Q: What does r2SCAN+rVV10 give for the reaction N-WCl4* + N2H4 → N-WCl3(NHNH2)* + HCl (co-reactant's ligand exchange; following N-H* + WCl5 → N-WCl4* + HCl; the grafted W is bonded to one N of the surface; one surface proton has also moved) on β-Si3N4(0001) with 6.0 NH2 and 6.0 NH per nm² (1.50 nm² cell)?
A: The length of the new W-N bond in the product is 2.06 Å.